Relaxed structures from a DFT study of the reaction WOCl4* → WOCl3* + Cl* on Si-terminated tetragonal WSi2(112) precovered with 3.2 N(CH3)2 per nm²

They can include metastable forms and reference structures, such as a clean host or a free molecule. Learned potentials proposed many of the starting structures, and made any amorphous part.

A slab (C8H24N4Si60W24), relaxed in rev-vdW-DF2 with the first 48 atoms held:
120
Lattice="12.8777 0 0 -3.2607 9.6582 0 0 0 27.5" pbc="T T F"
Si 3.079 3.092 6
Si 9.518 3.092 6
Si -0.154 6.311 6
Si 6.285 6.311 6
Si 3.051 9.531 6
Si 9.49 9.531 6
Si 5.51 2.3 6.67
Si 11.949 2.3 6.67
Si 2.276 5.519 6.67
Si 8.715 5.519 6.67
Si -0.957 8.739 6.67
Si 5.482 8.739 6.67
W 1.479 1.485 7.322
W 7.918 1.485 7.322
W 4.685 4.705 7.322
W 11.124 4.705 7.322
W 1.451 7.924 7.322
W 7.89 7.924 7.322
Si 3.887 0.671 7.973
Si 10.326 0.671 7.973
Si 0.654 3.89 7.973
Si 7.093 3.89 7.973
Si 3.86 7.109 7.973
Si 10.299 7.109 7.973
Si 3.085 3.098 8.643
Si 9.524 3.098 8.643
Si -0.148 6.317 8.643
Si 6.29 6.317 8.643
Si 3.057 9.537 8.643
Si 9.496 9.537 8.643
W 5.493 2.283 9.294
W 11.932 2.283 9.294
W 2.26 5.503 9.294
W 8.699 5.503 9.294
W -0.973 8.722 9.294
W 5.465 8.722 9.294
Si 1.462 1.468 9.946
Si 7.901 1.468 9.946
Si 4.668 4.688 9.946
Si 11.107 4.688 9.946
Si 1.435 7.907 9.946
Si 7.874 7.907 9.946
Si 3.893 0.676 10.616
Si 10.332 0.676 10.616
Si 0.66 3.896 10.616
Si 7.099 3.896 10.616
Si 3.866 7.115 10.616
Si 10.304 7.115 10.616
W 3.07 3.1 11.262
W 9.525 3.086 11.258
W -0.146 6.307 11.269
W 6.287 6.316 11.271
W 3.062 9.531 11.261
W 9.485 9.543 11.264
Si 5.499 2.312 11.884
Si 11.941 2.308 11.866
Si 2.278 5.513 11.877
Si 8.726 5.507 11.883
Si -0.964 8.748 11.883
Si 5.48 8.735 11.87
Si 7.904 1.468 12.741
Si 7.88 7.906 12.736
Si 1.464 1.449 12.783
Si 4.662 4.667 12.82
Si 11.085 4.679 12.811
Si 1.436 7.895 12.765
W 3.909 0.686 13.129
W 7.114 3.902 13.14
W 10.315 7.13 13.141
W 10.351 0.695 13.184
W 0.681 3.929 13.196
W 3.887 7.13 13.187
Si 3.012 9.501 13.849
Si 3.084 3.024 13.873
Si 9.463 3.073 13.874
Si -0.193 6.293 13.868
Si 6.296 6.254 13.871
Si 9.493 9.454 13.887
Si 12.084 2.252 14.329
Si 5.564 8.714 14.338
Si 5.768 2.193 14.517
Si 2.38 5.529 14.529
Si 8.724 5.652 14.512
Si -0.717 8.684 14.506
H 2.337 1.283 16.128
H 10.87 5.004 16.146
N -0.855 8.838 16.241
N 5.676 2.174 16.266
H 4.927 4.143 16.324
N 8.817 5.489 16.255
N 2.286 5.553 16.262
H 0.903 3.969 16.391
H 3.653 7.14 16.436
H 6.496 0.261 16.61
H 6.764 5.745 16.665
H -0.858 6.789 16.691
C 2.002 0.466 16.786
H 9.844 3.722 16.848
C 9.996 4.823 16.788
H 0.896 0.537 16.885
C 4.893 3.213 16.912
C 5.737 0.936 17.033
H 3.827 2.924 17.017
C 1.427 4.682 17.044
H 4.772 0.391 17.058
H 7.418 4.143 17.127
C 7.644 5.227 17.073
C 3.006 6.52 17.073
C -1.254 7.731 17.091
H -2.357 7.638 17.168
H 0.669 5.266 17.601
H 2.304 7.187 17.611
H 2.442 0.618 17.789
H 2.016 4.11 17.787
H 10.223 5.189 17.806
H 3.637 6.012 17.828
H 5.287 3.426 17.923
H 6.038 1.162 18.071
H 7.812 5.601 18.099
H -0.844 7.871 18.108
